compound; symmetry; case; functional; remark; electron affinity (EA) [eV]; experiment
Al2SSe2 (010) surface; Imm2, orthorhombic; d_slab = 11.3 Å; rMS-RPBEl; -; 3.5; -
VNiO4 (110) surface; C2/c, monoclinic; d_slab = 4.5 Å; r2SCAN; -; 6.8; -
CoCl3; -; sheet; r²SCAN+rVV10; -; 5.4; -
LiInI4O12; -; Ti substituting for I (site 2 of 2) in a sheet, 1 in 8; PBEsol; doubtful; 6.2; -
Sn3HfS4Se4; Cm, monoclinic; two-dimensional crystal, 1L nanosheet; LDA; doubtful; 6.1; -
NaIBr2 (11-20) surface; P63/mmc, hexagonal; d_slab = 11.5 Å; SCAN+rVV10; -; 4.5; -
GaCrAg2F8 (010) surface; Cmmm, orthorhombic; d_slab = 3.8 Å; r²SCAN+rVV10; -; 4.4; -
Ca2PF (010) surface; Pmmn, orthorhombic; d_slab = 4.2 Å; HSE06; -; 1.8; -
CdSe (001) surface; P42/mnm, tetragonal; d_slab = 6.5 Å; r2SCAN; -; 4.0; CdSe (P63mc): electron affinity 4.95 eV (approximate value)
α-Sn (311) surface; -; 9.9 Å layer with hydrogen surface passivation; LDA; -; 4.2; -
MoWS2Se2; P2/m, monoclinic; two-dimensional crystal, 1L nanosheet; optB86b-vdW; doubtful; 4.4; -
Sn2ZrSe6; R-3, rhombohedral; two-dimensional crystal, 1L nanosheet; rVV10; -; 6.0; -
Be2SrPAs (100) surface; I4mm, tetragonal; d_slab = 7.4 Å; HSE03; doubtful: the cells may differ in a second way, such as a distortion that only some of them made, so their differences needn't come from the stated change; 3.5; -
Cs2BaSn2S4; C2/m; (010) surface, 6.2 Å film; HSE06; -; 2.2; -
Pt2Se3Te; -; two-dimensional crystal; r²SCAN+D3(BJ); -; 4.9; -
Ga6Te4SeS; -; two-dimensional crystal; HSE06; doubtful; 3.5; -